Calculated properties

Crystal & Symmetry & experiment & Functional & Computed VBM–CBM gap [eV] \\
\hline
tetragonal La3Ti2N6 & I4/mmm, No. 139 & - & r2SCAN & 0.00 \\
LiCd2AlS4 & Pmn21 & - & r2SCAN+rVV10 & 2.93 \\
CuTi8Sn7F48 & P4/mmm & - & HSE06 & 1.30 \\
hexagonal B5O3N3 & P-62m, No. 189 & - & DD-RSH-CAM & 7.36 \\
rhombohedral K2Ca(SO4)2 & R-3m, No. 166 & - & r2SCAN & 6.77 \\
TaAsO4 & I-4 & - & HSE06 & 4.88 \\
cubic IrSi2 & Fm-3m, No. 225 & - & PBEsol & 0.00 \\
orthorhombic KZr2Se4 & Cmcm, No. 63 & - & r2SCAN+rVV10 & 0.00 \\
trigonal BaSrSF2 & P3m1, No. 156 & - & HSE06 & 4.60 \\
pyrochlore Lu2Ti2O7 & Fd-3m, No. 227 & - & r2SCAN & 3.07 \\
tetragonal Li2NiHfO4 & P4_122, No. 91 & - & r2SCAN+U & 4.27 \\
rhombohedral Al4RhF15 & R32, No. 155 & - & HSE06 & 3.86 \\
triclinic KHTe2O6F2 & P1, No. 1 & - & r2SCAN+rVV10 & 2.42 \\
rhombohedral Sr3P2O & R-3c, No. 167 & - & r2SCAN & 1.56 \\
Ca6SnO8 & P63/mmc & - & HSE06 & 4.67 \\
trigonal Al5As3S3 & P3m1, No. 156 & - & HSE06 & 0.00 \\
3R β-In2Se3 & - & band gap 1.42 eV (β, single crystal, extrapolated to 0 K, assuming intrinsic conduction, electrical conductivity) & r2SCAN & 0.50 \\
tetragonal BaMgGe & P4/nmm, No. 129 & - & HSE06 & 0.00 \\
hexagonal Y3SnN & P6_3/mmc, No. 194 & - & HSE06 & 0.00 \\
orthorhombic KNaCaNbAs3 & Pnma, No. 62 & - & HSE06 & 1.25 \\
triclinic Ca2PbSnSi2O10 & P-1, No. 2 & - & HSE06 & 3.65 \\
triclinic ZnIn16Al14SiP32 & P1, No. 1 & - & HSE06 & 2.24 \\
orthorhombic Ca24CuMg7O32 & Fmmm, No. 69 & - & PBE0 & 3.85 \\
tetragonal Ti4W8Au3 & I4/mmm, No. 139 & - & r2SCAN & 0.00 \\